## rutile SnO<sub>2</sub> [P4<sub>2</sub>/mnm], Fe<sub>Sn</sub>, charge 0, spin 2, about D2h symmetry, nucleus: Fe with 6 O at 1.91 to 2.06 Å, part of the defect and with the most spin
DD-PBE0 on HSE06 geometries results
net spin on the atom (in its Voronoi cell): 3.744 electrons

## c-Si, nearest-neighbor Pt<sub>Si</sub>–As<sub>Si</sub> pair, charge -1, spin 1, about C3v symmetry, nucleus: Pt with 3 Si at 2.31 Å and 1 As at 2.42 Å, part of the defect and with the most spin
HSE06 results
remark: the ground state is unsure; sensitive to the k-mesh
net spin on the atom (in its Voronoi cell): 0.492 electrons
net s spin on the atom (in its PAW sphere): -0.003 electrons
net p spin on the atom (in its PAW sphere): 0.053 electrons
net d spin on the atom (in its PAW sphere): 0.155 electrons

## alpha-quartz SiO2 [P3221], interstitial Ir, charge +1, spin 1, about C2 symmetry, nucleus: Ir with 2 O at 2.08 Å, part of the defect and with the most spin
DD-PBE0 on HSE06 geometries results
net spin on the atom (in its Voronoi cell): 1.725 electrons

## 4H-SiC, B<sub>i</sub>, 4H polytype, charge 0, spin 1/2, about Cs symmetry, nucleus: Si with 3 C at 1.86 to 1.87 Å and 1 B at 1.87 Å, 2.88 Å from the atom with the most spin
PBEsol on HSE06 geometries results
remark: this charge is never the stable one
net spin on the atom (in its Voronoi cell): 0.060 electrons

## monoclinic HfO2 [P21/c], Ti on Hf's site next to a vacancy of O, charge 0, spin 1, on the O site with 3 Hf at a mean 2.08 Å, about C1 symmetry, nucleus: Hf with 7 O at 2.05 to 2.25 Å, 6.19 Å from the atom with the most spin
r2SCAN on HSE06 geometries results
net spin on the atom (in its Voronoi cell): 0.004 electrons

## beta-Si<sub>3</sub>N<sub>4</sub>, O<sub>N</sub>, charge -2, spin 1/2, on the N site with 3 Si at a mean 1.74 Å, about C1 symmetry, nucleus: Si with 1 O at 1.68 Å and 3 N at 1.79 to 1.83 Å, 2.92 Å from the atom with the most spin
DD-PBE0 on HSE06 geometries results
remark: this charge is never the stable one
net spin on the atom (in its Voronoi cell): 0.172 electrons

## zinc blende Si<sub>0.5</sub>Ge<sub>0.5</sub>, nearest-neighbor Vac<sub>Si</sub>–Vac<sub>Ge</sub> pair, an ordered alloy, charge -1, spin 1/2, about C1 symmetry, nucleus: Si with 3 Ge at 2.47 to 2.61 Å and 2 Si at 2.78 to 2.82 Å, 4.41 Å from the atom with the most spin
DD-PBE0 on HSE06 geometries results
remark: the ground state is unsure; sensitive to the k-mesh
net spin on the atom (in its Voronoi cell): 0.026 electrons

## α-Al<sub>2</sub>O<sub>3</sub>, nearest-neighbor Vac<sub>Al</sub>–F<sub>O</sub> pair, charge 0, spin 1, about C1 symmetry, nucleus: F with 3 Al at 1.85 to 2.06 Å, part of the defect, 3.1 Å from the atom with the most spin
HSE06 results
net spin on the atom (in its Voronoi cell): 0.003 electrons
net p spin on the atom (in its PAW sphere): 0.002 electrons

## zinc blende GaP, Ga<sub>i</sub>, charge 0, spin 1/2, about Cs symmetry, nucleus: P with 4 Ga at 2.33 to 2.36 Å, 5.16 Å from the atom with the most spin
HSE06 results
remark: this charge is never the stable one; the state is in doubt
net spin on the atom (in its Voronoi cell): 0.013 electrons
net s spin on the atom (in its PAW sphere): 0.003 electrons
net p spin on the atom (in its PAW sphere): 0.006 electrons